DFT results

r²SCAN run on Tb3Ni13B2 (P6/mmm) (remark: 4f moments left out) finished: d ln μ/d ln V of the magnetic moment μ = 1.89, K = 170 GPa
r²SCAN run on YZrGa (P4/nmm) finished: formation enthalpy = -0.52 eV atom⁻¹
r²SCAN+rVV10 run on KFeZrSe3 (P2_1/m) finished: main component Vzz of the EFG tensor at Zr = 1.66 ×10²¹ V/m², electric field gradient asymmetry η at the zirconium nucleus = 0.22, absolute value of the nuclear quadrupole coupling constant of zirconium = 7.08 MHz, highest pure quadrupole resonance frequency of zirconium = 2.10 MHz
r²SCAN run on Zr4IrZn3 (Pmmm), 193Ir Mössbauer spectrum finished: isomeric shift of iridium referred to Ir metal = 1.88 mm/s
r²SCAN run on ErHg2 (P6/mmm) finished: density of states at the Fermi level = 0.49 per eV per atom
r²SCAN run on Zr3As2P (Immm) finished: mean Bader basin volume V_Bader of Zr = 14.2 Å3, mean Bader basin volume V_Bader of As = 26.1 Å3, mean Bader basin volume V_Bader of P = 23.9 Å3
r²SCAN+rVV10 run on Sr2CaPd3Bi4 (P-4m2) finished: Sr 4d PDOS at EF (states/eV/Sr atom) = 0.24, Ca 3d PDOS at EF (states/eV/Ca atom) = 0.35, Pd 4d PDOS at EF (states/eV/Pd atom) = 0.45, Bi 6s PDOS at EF (states/eV/Bi atom) = 0.039, Bi 6p PDOS at EF (states/eV/Bi atom) = 0.60
r²SCAN run on UTeO6 (P2_1/c) finished: minimum tellurium–oxygen bond distance d_min = 1.91 Å, minimum uranium–oxygen bond distance d_min = 2.07 Å